First-principles data

orthorhombic erbium chromite by r2SCAN+U → electron density-of-states effective mass 4.0 mₑ, N_c at room temperature 2e+20 cm^-3, energy separation to the next conduction band of the same spin 0.00 eV, hole eff. mass 3.8 mₑ, density-of-states mass m_d* for holes 8.3 mₑ, valence-band effective DOS at room temperature 6e+20 cm^-3
BaLaMgTaO6 (F-43m, cubic) by HSE → calculated E_g 5.10 eV
La7Ge3 (P6_3mc, hexagonal) by r²SCAN → C11 82.2 GPa, C12 32.8 GPa, C13 27.8 GPa, C33 52.3 GPa, C44 25.0 GPa
Sc2Pt4GaSi (Amm2, orthorhombic) by r²SCAN → reflectance at a wavelength of 450 nm 47 %, reflectance at a wavelength of 550 nm 48 %, reflectance at a wavelength of 633 nm 50 %, reflectance at a wavelength of 650 nm 50 %